DFT results

r²SCAN+rVV10 gives InGeS<sub>3</sub> (R-3) (temperature: 300) a c-axis κ<sub>lat</sub> at 300 K from first-principles Boltzmann transport (r²SCAN) of 1.81 W/(m K). AMSET without the carriers' screening of phonons (r²SCAN's bands fitted to HSE06's, with spin-orbit coupling) gives RbGe<sub>3</sub>As<sub>3</sub> (Pnma) a ratio of POP to total scattering rate for holes in the pristine crystal at T = 600 K of 79 %, a p-type power factor anisotropy at 600 K (AMSET, best-axis peak over worst-axis value at the same doping) of 9.5, a doping-optimised p-type AMSET power factor along the most favourable axis at 600 K of 16.5 μW/(cm K²), a σ (p = 10¹⁹ cm⁻³, 600 K, AMSET) of 7 S/cm and a hole drift mobility μ computed using AMSET at a carrier density of 10¹⁹ cm⁻³ and 600 K of 4 cm²/Vs. Experimentally, Ga2O3 (β, C2/m) has a thermal conductivity of 21 W/(m K). r2SCAN predicts that α-gallium(III) oxide (R-3c) has a κ<sub>ph</sub>,a (300 K, r2SCAN BTE) of 14.19 W/(m K), a lattice thermal conductivity along the b axis at 300 K (BTE, r2SCAN) of 14.19 W/(m K), a c-axis κ<sub>lat</sub> at 300 K from first-principles Boltzmann transport (r²SCAN) of 16.95 W/(m K), a thermal-conductivity-weighted median phonon mean free path at 300 K from r2SCAN BTE calculations of 60.8 nm, an isotropic average of the lattice thermal conductivity tensor at 300 K without isotopic disorder (phonon Boltzmann equation, r2SCAN meta-GGA) of 15.23 W/(m K) and a proportion of heat-carrying phonon scattering due to four-phonon interactions in an r2SCAN BTE calculation at 300 K of 4.7 %. r2SCAN predicts that Ba<sub>3</sub>SnO<sub>5</sub> (I4/mcm) has an enthalpy of formation of -2.5 eV per atom. r²SCAN+rVV10 predicts that the (021) face of CClF<sub>3</sub> (CFC-13) (Cmc2<sub>1</sub>) has a surface energy γ of 0.1 J m-2. r2SCAN predicts that TlSb (thallium antimonide) (P6<sub>3</sub>mc) has a net magnetization of 0.0 μ_B/atom. r2SCAN predicts that KRh<sub>4</sub>Sb<sub>12</sub> (Im-3) has a density ρ of 7.68 g/cm3, an energy relative to competing phases of -3 meV/atom, a cohesive energy of 3.58 eV per atom and an electronic DOS g(E<sub>F</sub>) of 0.41 per eV per atom. r²SCAN, with independent particles predicts that Sc<sub>3</sub>Cu<sub>4</sub>Si<sub>4</sub> (Immm) has a 365 nm k value of the film of 2.69 and a real part of the film's complex refractive index at 365 nm of 2.59. TASK gives LiBa<sub>3</sub>Ti<sub>5</sub>Ta<sub>3</sub>O<sub>21</sub> (Cmc2<sub>1</sub>) a theoretical TASK band gap indirectness (E<sub>dir</sub> − E<sub>g</sub>) of 0.00 eV. DD-RSH-CAM with spin-orbit coupling predicts that BaAu<sub>2</sub>SiSe<sub>4</sub> (I222) has a theoretical DD-RSH-CAM direct–fundamental gap difference E<sub>g</sub>,dir − E<sub>g</sub> of 0.13 eV. r2SCAN gives ThRh5As2 (Immm) an absolute ratio of negative- to positive-Grüneisen mode contributions to thermal expansion at 300 K, calculated with r²SCAN of 0.00 %, a direction-averaged CLTE at 300 K (full QHA with r2SCAN) of 11.0 ×10⁻⁶ K⁻¹ and a CTE-mismatch stress per kelvin on a Si substrate (r2SCAN CTE) of 2.42 MPa/K. r²SCAN+rVV10 gives the (210) face of Li<sub>2</sub>PdIn (F-43m) an electron work function of 3.5 eV. r²SCAN with independent particles and HSE06's gap, at 589 nm predicts that Sr<sub>3</sub>GeO<sub>5</sub> (P4/ncc) has an optical birefringence at λ = 589 nm (provided ħω is below the direct bandgap) of 0.012 and a sub-direct-gap refractive index n(589 nm) of 1.79. HSE06 predicts that MgBeTe<sub>2</sub> (I-42d) has a lattice thermal conductivity along the most conductive direction at 300 K from the Boltzmann transport equation with HSE06 of 16.97 W/(m K). r²SCAN+rVV10 predicts that HgGa<sub>4</sub>As<sub>4</sub>Se (Imm2) has a shear modulus of 38 GPa and an elastic modulus (E) of 95 GPa. r2SCAN gives Ra<sub>4</sub>ZrO<sub>6</sub> (R-3c) a shear modulus of 35 GPa and an elastic modulus (E) of 90 GPa. r2SCAN gives Sr<sub>5</sub>Nb<sub>3</sub>O<sub>13</sub> (P6<sub>3</sub>/m) (remark: without LO-TO splitting) a highest Γ-point phonon frequency of 855 cm⁻¹. HSE06 gives ZrVO4 (P2/c) (remark: with a line 84% as strong at 443 cm⁻¹) a HSE06 frequency of the strongest IR mode of 612 cm⁻¹. r²SCAN+rVV10 predicts that ordered Mg<sub>0.5</sub>Cd<sub>0.5</sub>Se (P-4m2) has a shear modulus of 16 GPa and an elastic modulus (E) of 43 GPa. r²SCAN+rVV10 predicts that Li<sub>3</sub>YIn<sub>4</sub> (R32) has a theoretical bandgap of 0.0 eV. DD-r²SCANH with spin-orbit coupling gives Mg2NbN3 (C2/m) a DD-r2SCANH minimum direct gap minus fundamental gap of 0.41 eV. AMSET (on r²SCAN's bands) predicts that HfSiO4 (I41/amd) (wavelength: 150, thickness: 2000, diameter: 80, bias: 5, gap: HSE06, bands: semilocal) has a photodiode electron mobility μ<sub>n</sub> of 6.9 cm²/Vs and a hole drift mobility in the photodiode of 8.1 cm²/Vs. a photodiode's simulation (drift-diffusion, with HSE06's gap and carriers and r²SCAN+rVV10's spectrum) gives SnSiSe3 (C2/m) a bandwidth-efficiency product (BEP) of 0.00 GHz. r²SCAN+rVV10 predicts that NaErTe2 (R-3m) has a shear modulus of 23 GPa and an elastic modulus (E) of 57 GPa.